First-principles data

Within DFT-r2SCAN, tetragonal ZrWN2 (P4/mmm, #123) (remark: the magnetic order is undecided) is found to have a largest atomic moment of 0.21 μB, a magnetisation of 0.00 T, a size of the spin polarisation at Fermi level of 0.00 % and a lead of parallel spins over the best other order of -1 meV per magnetic atom.